First-principles data

1. amorphous HfO2 with 6.7 OH per nm², reaction O-H* + Hf(NMe2)4 → O-Hf(NMe2)3* + HNMe2 (Hf(NMe2)4 = tetrakis(dimethylamido)hafnium) at a full inhibitor layer of butylamine (bound by BuNH2 + OH* → C4H10N* + H2O; 4.2 per nm²), 1.19 nm² cell: r2SCAN+rVV10 (remark: a surface atom is drawn up, over an unknown barrier; an unconfirmed saddle; one patch of a glass that a learned potential made) interatomic distance between the reacting hydrogen and nitrogen atoms at the transition state 1.31 Å, interatomic distance between the reacting hafnium and oxygen atoms at the transition state 2.24 Å, interatomic distance between the reacting oxygen and hydrogen atoms at the transition state 1.19 Å, interatomic distance between the reacting hafnium and nitrogen atoms at the transition state 2.24 Å
2. amorphous SiO2 surface with an OH density of 4.1 nm⁻², reaction Ru(PhEt)(Et-chd) → Ru(PhEt)* + Et-chd (Ru(PhEt)(Et-chd) = (1-ethyl-1,4-cyclohexadiene)(ethylbenzene)ruthenium) at a full inhibitor layer of (dimethylamino)trimethylsilane (bound by SiMe3(NMe2) + H* → SiC3H9* + C2H7N; 2.8 per nm²), less one molecule per cell,, A = 1.45 nm² per cell: optB88-vdW//r2SCAN+rVV10 (remark: not checked against measurements; a spectator ligand has slipped on or left its metal; one patch of a glass that a learned potential made; the slab has a lower form) ΔE, separated reactants → separated products 1.98 eV
3. RuAl(110) (clean surface), C atom (bonded to 3 H and B, and to Ru of the surface; one of 2 alike) of intact adsorbed BMe3, adsorption density 1.00 nm⁻²: PBEsol ΔSCF on r2SCAN+rVV10 geometries (remark: not checked against measurements) core-level C 1s binding-energy shift (relative to C bonded to 3 H and B in gaseous BMe3, after adding the adsorbate-free surface's work function) -1.43 eV
4. Si-H bond oxidation by H2O2 in aqueous solution (Si cluster model Si(SiH3)(OH)2-H), stepwise oxidative pathway, 1 M etchant, 3 added explicit waters: ωB97M-V/SMD//B3LYP-D4 (remark: this method missed its lab check) activation free energy at 25 °C (largest rise from the reactants or any earlier minimum) 122.9 kJ mol⁻¹, log10 k (Eyring, per bond, k in s⁻¹, 25 °C, 1 M etchant) -8.7, log_10 of the per-bond second-order Eyring rate constant (M⁻¹ s⁻¹) at 25 °C in the dilute limit -8.7
5. interstitial H in amorphous In-Ga-Zn oxide (In:Ga:Zn = 1:3:6), charge +1, as a hydroxyl whose O is bonded to Zn at 1.97 Å, In at 2.14 Å, with the next O 2.25 Å from H: r2SCAN (remark: a learned potential made the glass; this method's wavenumbers just missed their lab check) harmonic wavenumber of the O–H stretching mode 3649 cm^-1, O–H bond length 0.970 Å, Bader charge on H 0.58 e
6. gaseous GeF2⁺, doublet, cation of: difluorogermylene: ωB97X-D3(BJ) Ge(center)–F(ligand) distance 1.679 Å, F–Ge–F valence angle 117 deg
7. dimerized silicon (100)-(2×1) with one Si–H bond per dimer atom, reaction Si-H* + SiHCl3 → Si-Cl* + SiH2Cl2 (ligand's swap with surface hydrogen), in-plane supercell area of 1.18 nm²: r2SCAN+rVV10 (remark: not checked against measurements) ΔE‡ relative to the adsorbed reactants 1.59 eV, ΔETS (vs. separated reactants) 1.28 eV, reverse activation energy relative to the adsorbed products 1.51 eV, overall energy barrier including desorption (largest rise from any state to a subsequent one) 1.59 eV
8. electron-induced dipolar dissociation of gaseous SiHCl3 into H⁻ and SiCl3⁺: ωB97M-V//ωB97X-D3(BJ) (remark: not checked against measurements) 0 K thermochemical threshold energy 10.92 eV
9. ZnO [P63mc, no. 186], WZ, [10-10] tension, other σij = 0: r2SCAN min. Zn-O distance at max. stress (neighbors defined at zero strain) 2.01 Å, largest separation of initially neighbouring zinc and oxygen atoms at the highest stress reached 2.03 Å
10. the gas-phase reaction [AlCl2(NH2)]2 → 2 AlCl2(NH2): a collision-limit estimate on CCSD(T)//PBE0-D3(BJ) (remark: not checked against measurements) log₁₀ of the upper-bound high-pressure-limit rate coefficient in s⁻¹ at 200 °C -10.0, log₁₀ of the upper-bound high-pressure-limit rate coefficient in s⁻¹ at 300 °C -4.6, log₁₀ of the upper-bound high-pressure-limit rate coefficient in s⁻¹ at 400 °C -0.8
11. isolated system of one neutral phosphorus atom and one neutral scandium atom, lowest state found, referenced to the free atoms: scalar-relativistic MP2 (remark: not checked against measurements) pair interaction energy at an interatomic distance of 0.15 Å 10957.4 eV, pair interaction energy at an interatomic distance of 0.2 Å 6278.3 eV, pair interaction energy at an interatomic distance of 0.25 Å 3989.4 eV, pair interaction energy at an interatomic distance of 0.35 Å 1885.5 eV, pair interaction energy at an interatomic distance of 0.4 Å 1326.5 eV, pair interaction energy at an interatomic distance of 0.45 Å 962.6 eV
12. vacant O site near the boundary between non-crystalline HfO2 and non-crystalline In3GaZn2O8, 6.4 Å into the a-In3GaZn2O8 from interface 1: r2SCAN (remark: one site in one model; one charge is only metastable; a lower structure may be missing; the same calculation in HSE06 missed its lab check) Fermi level above the amorphous In3GaZn2O8 VBM at which charge states +2 and +1 have equal formation energy 2.63 eV
13. PH3(ads) on clean Ir(111), intact molecule, surface coverage 0.98 nm^-2: rev-vdW-DF2 (remark: the same calculation in r2SCAN+rVV10 missed its lab check; at best metastable, as a reacted form is lower in r2SCAN+rVV10) energy of adsorption, negative when adsorption is favorable -1.83 eV
14. MoC [P-6m2, no. 187], copper diffusion via vacancies, substitutional on the Mo site, paired with V_Mo: HSE06 on r2SCAN geometries (remark: not checked against measurements; a hybrid on so coarse a k-mesh is unreliable in a metal; activation energies built on it missed their lab check) Em in the (001) plane 2.66 eV
15. O interstitial in amorphous InGaZnO4 (cooling rate 3 K/ps), at a site where it rests at charge 0 as a peroxide ion, with O bonded to Zn at 1.97 Å, Ga at 2.11 Å, In at 2.29 Å, and O bonded to Zn at 2.08 Å, Zn at 2.14 Å, Fermi level at the conduction band minimum, against ½O2: r2SCAN (remark: a learned potential made the glass; not checked against measurements, and a related check on crystals missed; one site in one model; includes a lasting rearrangement of the glass) formation energy of the defect in the 0 charge state 0.92 eV
16. isolated system of one neutral xenon atom and one neutral bismuth atom, lowest state found, referenced to the free atoms: scalar-relativistic MP2 (remark: not checked against measurements; lacks spin-orbit coupling, which matters here) pair interaction energy at an interatomic distance of 3.25 Å 0.384 eV, pair interaction energy at an interatomic distance of 3.5 Å 0.158 eV, pair interaction energy at an interatomic distance of 3.75 Å 0.050 eV, pair interaction energy at an interatomic distance of 4 Å 0.002 eV